DFT results

r²SCAN predicts that trizinc diantimonide (P-421m) has a formation energy from the elements of -0.1 eV/atom. In experiments on Zn3Sb2 (phase not stated), the formation enthalpy is -30.5 kJ/mol (298 K).
r²SCAN gives PdZn6Zr2 (P-3m1) a formation energy from the elements of -0.3 eV/atom.
r2SCAN+rVV10 gives C18H11F5 (P-1) a formation energy from the elements of -0.3 eV/atom.
r²SCAN predicts that Fe2ORh (P3m1) has a formation energy from the elements of -0.6 eV/atom.
r²SCAN predicts that Au3CaGa2 (C2/m) has a formation energy from the elements of -0.5 eV/atom.
r²SCAN predicts that zirconium molybdate phosphate (Pbcn) has a formation energy from the elements of -2.9 eV/atom.
r²SCAN gives Fe3V (Fm-3m) a formation energy from the elements of -0.1 eV/atom.
r2SCAN+U gives BiCu2F8Rb (I422) a formation energy from the elements of -2.3 eV/atom.